Formula & Space group & Case & Functional & Remark & Result \\
\hline
gaseous MnBr(CO)5 & - & name: bromopentacarbonylmanganese & binary-encounter-Bethe (BEB) theory on G0W0 levels//ωB97X-D3(BJ) & not checked against measurements & 10 eV total electron ionisation (EI) cross-section 0.351 Å²; 12 eV total electron ionisation (EI) cross-section 1.44 Å²; 15 eV total electron ionisation (EI) cross-section 3.02 Å²; 20 eV total electron ionisation (EI) cross-section 6.65 Å²; 30 eV total electron ionisation (EI) cross-section 13.5 Å²; 50 eV total electron ionisation (EI) cross-section 19.9 Å² \\
atomic O adsorbed on Al-terminated D023-ZrAl3(110) & - & - & rev-vdW-DF2 & - & q_Bader(ads) -1.65 e; Δφ on adsorption at 1.47 nm² per adsorbate 0.01 eV; highest adsorbate normal-mode frequency (harmonic approximation) 603 1/cm \\
titanium-doped 2H-MoS2 (P63/mmc) at a doping concentration of 2.3×10²¹ cm⁻³ (12.5% of Mo sites) & - & non-SOC calculation, bulk layered phase, ordered array of charge-neutral dopants, undoped lattice constants from r2SCAN+rVV10 & r2SCAN on r2SCAN+rVV10 geometries & not checked against measurements & energy of the K conduction-band valley above the conduction-band minimum (undoped host) 0.064 eV \\
rutile TiO2 with 1 Ti replaced by Nd and 1 interstitial hydrogen in a supercell of 16 formula units & - & minimum-energy configuration among those examined, no residual stress, sp. gr. P1, rutile parent-cell axes (a ≤ b) & LDA & the same calculation in r2SCAN+rVV10 missed its lab check; the rutile cell is partly reconstructed; the rutile cell can't hold a distortion that may lower it; the cell is polar, so this may be a frozen ferroelectric's response; undoped rutile TiO2 comes out much too soft & soft phonon frequency for polarization along a 158 1/cm; b-axis soft-mode frequency 58 1/cm; soft-mode frequency along the c axis 86 1/cm; relative weight of the soft mode in the phonon part of the permittivity (E ∥ a) 0.10; soft-mode fraction of the ionic dielectric constant along b 0.12; Δε_soft/ε_ion along c 0.20 \\
AlN & - & Mg(Al)-Be(Al) complex, charge 0, spin 1, about C1 symmetry, nucleus: N with 3 Al at 1.88 to 1.89 Å, with the most spin & HSE06 & - & a_iso(¹⁴N) 10.8 MHz; ¹⁴N anisotropic hyperfine constant b (A∥ = a + 2b) 17.7 MHz; quadrupolar coupling constant CQ for nitrogen-14 5.77 MHz; asymmetry of the EFG tensor 0.01; integrated spin magnetization in the atom's Voronoi volume 0.768 electrons; s-orbital spin population in the atom's PAW sphere 0.017 electrons \\
monoclinic HfO2 & P21/c & O(i)-Nb(Hf) complex, charge 0, spin 1/2, about C1 symmetry, nucleus: Nb with 7 O at 1.93 to 2.33 Å, part of the defect, 3.66 Å from the atom with the most spin & r2SCAN on HSE06 geometries & this charge is never the stable one & integrated spin magnetization in the atom's Voronoi volume -0.001 electrons \\
clean (111)B surface of GaAs with 2×2 reconstruction & - & reaction SiH4(g) → SiH3* + H* (dissociative adsorption) at two atoms of one trimer (bare As and bare As), surface cell area 1.66 nm² & r2SCAN+rVV10 & not checked against measurements & pre-reaction adsorption energy, negative when bound -0.24 eV \\
bare CoSi2(111), ending in a Si-Co-Si trilayer & - & ordered monolayer of the amine C18H39N (R-NH2 → RNH2*, R = octadecyl), 5.47 molecules per nm², 2 per cell & rev-vdW-DF2 & not every molecule is bonded to the surface & gauche defect count of the molecular tails 0 per cell; average number of molecule–surface bonds 0.5 per molecule; bond length between the molecule's anchoring N atom and the substrate Si 1.97 angstrom \\
amorphous In-Ga-Zn-O (In:Ga:Zn = 2:2:1) & - & O atom (bonded to 4 In; to 3 In without the defect; 3.24 Å from the defect) at interstitial H (charge +1; as a hydroxyl; nearest metals In at 2.7 Å, Zn at 2.9 Å, In at 3.0 Å, Zn at 3.0 Å and In at 3.0 Å) & LAK on r2SCAN geometries & such values missed their lab check; a learned potential made the glass; includes a lasting rearrangement of the glass & ¹⁷O quadrupole coupling constant (C_Q) 2.24 MHz \\
atomic H adsorbed on Al/Ni-terminated NiAl(110) precovered with 8.5 H per nm² & - & 1.64 nm² surface supercell & RPBE//rev-vdW-DF2 & the same calculation in rev-vdW-DF2 missed its lab check on clean surfaces; the clean surface's cell may differ in width & shift in adsorption energy vs. the clean surface (positive if weaker) 0.33 eV \\
H diffusion along the Σ13 (320)[001] symmetric tilt grain boundary in fcc Cu & - & - & RPBE & the same calculation in r2SCAN missed its lab check & barrier to interstitial diffusion of H along [001] 0.17 eV; barrier to interstitial diffusion of H along [2-30] 0.52 eV \\
bare (0001) surface of α-Al2O3 & - & ordered monolayer of the phosphonic acid C7H9O3P (R-PO(OH)2 → RPO3H* + H*, R = benzyl, H* on a surface anion) & r2SCAN+rVV10 on rev-vdW-DF2 geometries & this kind of calculation missed its lab check; at one density or more, protons moved, so the layer isn't quite the equation's product; at one density or more, the molecules pull a cation off the surface, and may etch it; at one density or more, includes a rearrangement of the surface & most stable coverage by energy per molecule (among 2.56, 3.41 and 5.11) 2.56 molecules/nm² \\